| compound | space group | case | functional | remark | result |
|---|---|---|---|---|---|
| Ge4SnSiN8 | R3m | neutral H interstitial, 28-atom cell, from the pure elements | GGA-PBEsol | doubtful: it includes the strain energy of another functional's geometry | formation energy 1.2 eV |
| rhombohedral LiSbTe2 | R-3m | (11-20) face, thickness t = 4.3 Å | GGA-PBEsol | - | electron affinity 3.5 eV |